Simulation summary

formula	space group	system	theory	remark	result
NiAuPb2	P-3m1, trigonal	-2.4% biaxial strain in the (10-10) plane	DFT (PBEsol)	doubtful	strain energy 9.787 meV atom⁻¹
Mg3Hf2TiIr3Ga3	Imm2, orthorhombic	+3.6% biaxial strain in the (001) plane, other dimensions held	r2SCAN meta-GGA	-	strain energy 38.03 meV atom⁻¹; average in-plane normal stress (+ tensile, − compressive) 9.847 GPa
omega-phase Nb	-	+1.5% uniaxial strain along [1-100]	EAM (force field)	-	strain energy 0.853 meV atom⁻¹; uniaxial stress σ (positive in tension) 0.994 GPa
ZrSiC2	P3m1, trigonal	+2.4% biaxial strain in the (0001) plane	DFT (PBEsol)	-	strain energy 9.102 meV atom⁻¹; average in-plane normal stress (+ tensile, − compressive) 4.652 GPa
TiPtCu4	F-43m, cubic	+4.5% shear strain between [110] and [001]	EAM (force field)	-	strain energy 6.127 meV atom⁻¹; shear stress σs 3.389 GPa
Al2PBi	I-42d, tetragonal	-3% uniaxial strain along [001]	r2SCAN meta-GGA	-	strain energy 4.524 meV atom⁻¹; uniaxial stress σ (positive in tension) -1.818 GPa
Ga7N2P2As3	R3m	+1.5% biaxial strain in the (0001) plane	DFT (PBEsol)	-	strain energy 4.398 meV atom⁻¹; average in-plane normal stress (+ tensile, − compressive) 2.443 GPa
B2NP	Pmn21	+5.4% shear strain between [100] and [010]	PET-MAD-S 1.6+D3(BJ) (machine-learned potential)	-	strain energy 15.62 meV atom⁻¹; shear stress σs 10.67 GPa
Ba4N2HI	R-3m, rhombohedral	+2.25% uniaxial strain along [0001]	r2SCAN meta-GGA	-	strain energy 2.265 meV atom⁻¹; uniaxial stress σ (positive in tension) 1.171 GPa
Ba4SrTe5	R-3m, rhombohedral	+3.6% uniaxial strain along [0001], other dimensions held	r2SCAN meta-GGA	-	strain energy 8.258 meV atom⁻¹; uniaxial stress σ (positive in tension) 1.703 GPa
PbSnSSe	P2/m, monoclinic	+0.8% biaxial strain in the (010) plane	DFT (PBEsol)	-	strain energy 1.094 meV atom⁻¹; average in-plane normal stress (+ tensile, − compressive) 0.834 GPa
delafossite LaCuO2	-	+1.2% biaxial strain in the (0001) plane	PBEsol+U	-	strain energy 2.573 meV atom⁻¹; average in-plane normal stress (+ tensile, − compressive) 2.071 GPa
AgZn2GaSe4	I-42m, tetragonal	-1.2% uniaxial strain along [110]	Hartree-Fock	-	strain energy 0.771 meV atom⁻¹; uniaxial stress σ (positive in tension) -0.771 GPa
ZrNiGe half-Heusler	-	+1.5% biaxial strain in the (001) plane	DFT (PBEsol)	-	strain energy 6.464 meV atom⁻¹; average in-plane normal stress (+ tensile, − compressive) 4.205 GPa
β-Si3N4	-	+1.5% biaxial strain in the (0001) plane, other dimensions held	TM	-	strain energy 8.442 meV atom⁻¹; average in-plane normal stress (+ tensile, − compressive) 8.757 GPa
MgZrIrIn	F-43m, cubic	+1.5% biaxial strain in the (001) plane	LAK	-	strain energy 3.360 meV atom⁻¹; average in-plane normal stress (+ tensile, − compressive) 1.872 GPa
Bi2OS2	Ibam	+1.5% shear strain between [100] and [001]	r²SCAN+D3(BJ)	-	strain energy 0.157 meV atom⁻¹; shear stress σs 0.184 GPa
K2Li2PtO4	C2/m, monoclinic	-0.5% uniaxial strain along [001]	MACE-MPA-0 (machine-learned potential)	-	strain energy 0.079 meV atom⁻¹; uniaxial stress σ (positive in tension) -0.400 GPa
Hf2SnS3Se3	P3m1	+1.5% biaxial strain in the (0001) plane	rVV10	-	strain energy 4.565 meV atom⁻¹; average in-plane normal stress (+ tensile, − compressive) 1.940 GPa
Mg2Al2Te4Se	P-3m1, trigonal	-1% uniaxial strain along [1-100]	r²SCAN+D3(BJ)	-	strain energy 0.581 meV atom⁻¹; uniaxial stress σ (positive in tension) -0.659 GPa
chalcopyrite-type ZnGeP2	-	+0.5% biaxial strain in the (110) plane	r2SCAN meta-GGA	-	strain energy 0.583 meV atom⁻¹; average in-plane normal stress (+ tensile, − compressive) 0.931 GPa
Sc8Zr2ZnHg	I4/mmm	+2% uniaxial strain along [110], other dimensions held	PET-OMAD-S (machine-learned potential)	-	strain energy 2.603 meV atom⁻¹; uniaxial stress σ (positive in tension) 1.842 GPa
Al2PAs	R3m, rhombohedral	+1.5% biaxial strain in the (0001) plane	PET-OMat-S+D3(BJ) (machine-learned potential)	-	strain energy 5.212 meV atom⁻¹; average in-plane normal stress (+ tensile, − compressive) 2.521 GPa
NaLuS2	R-3m, rhombohedral	+3% biaxial strain in the (0001) plane, other dimensions held	DFT (PBEsol)	-	strain energy 16.27 meV atom⁻¹; average in-plane normal stress (+ tensile, − compressive) 3.871 GPa